Calculated properties

RPBE//rev-vdW-DF2 gives Co5B16 [Pmma] (remark: not checked against measurements) an energy of formation of -0.14 eV/atom.
optB88-vdW//rev-vdW-DF2 predicts that AlB2-type ScB2 [P6/mmm] (remark: not checked against measurements) has an energy of formation of -0.89 eV/atom. When it is measured, the formation enthalpy is -307 kJ/mol (AlB2 type, solution calorimetry).
rev-vdW-DF2 gives α-Ta2C (remark: not checked against measurements) an energy of formation of -0.64 eV/atom. In the lab, it shows a formation enthalpy of -51 kcal/mol (298 K).
optB88-vdW//rev-vdW-DF2 gives RuI3 [Pmmn] (remark: not checked against measurements) an energy of formation (from solid Ru and I₂ gas) of -0.42 eV/atom.